Computed values

When Ca2NiSn2 in Pmmn is calculated with DFT (r2SCAN), the bulk modulus B is 56 GPa.

When NH$_4$Be$_2$(BO$_3$)F$_2$ in No. 146 is calculated with r2SCAN+rVV10, the bulk modulus B is 59 GPa.

When BaMg6Zn4 in P-6m2 is calculated with DFT (r2SCAN), the bulk modulus B is 44 GPa.

We ran r2SCAN+rVV10 on AgScSn$_2$Te$_4$ in No. 10 and found that its bulk modulus B is 53 GPa.

We ran DFT (r2SCAN) on Ca$_2$Ag$_5$Zn$_2$ in No. 123 and found that its bulk modulus B is 64 GPa.

We ran DFT (r2SCAN) on Mg6CdZnO8 in P4/mmm and found that its bulk modulus B is 165 GPa.

When Na$_3$Ca$_3$AlSb$_4$ in No. 186 is calculated with r2SCAN+rVV10, the bulk modulus B is 34 GPa.

When MgCoAl$_4$ in No. 51 is calculated with DFT (r2SCAN), the bulk modulus B is 94 GPa.

When CaZnO$_2$ in No. 33 is calculated with DFT (r2SCAN), the bulk modulus B is 87 GPa.

We ran r2SCAN+U on Ba$_3$MnTi$_2$O$_9$ in No. 186 and found that its bulk modulus B is 132 GPa.

We ran DFT (r2SCAN) on Zr$_2$Be$_{17}$ in No. 166 and found that its bulk modulus B is 131 GPa.

We ran DFT (r2SCAN) on Fe$_2$CoRhN in No. 123 and found that its bulk modulus B is 219 GPa.